Computed values

| Crystal | Space group | Case | Method | Remark | Highest zone-center phonon frequency [cm-1] |
|---|---|---|---|---|---|
| BePbSb2 | No. 122 | +1% biaxial strain in the (100) plane | DFT-PBEsol | without LO-TO splitting | 480 |